Simulation summary

r²SCAN+rVV10 predicts that beta-SeO2 in Pmc2_1, orthorhombic has a formation energy of -0.75 eV/atom. Experimentally, SeO2 (P42/mbc) has a formation enthalpy of -225.4 kJ/mol (298 K). r2SCAN gives MgAl2SnSb4 in I-4, tetragonal a volume of 31.9 Å³/atom. r2SCAN predicts that IrPd12Pt12Cu7 in Pm-3m, cubic has a shear modulus of 69 GPa and a Young's modulus of 187 GPa. PBEsol gives VSeS in Imma, orthorhombic a formation energy of -0.77 eV/atom.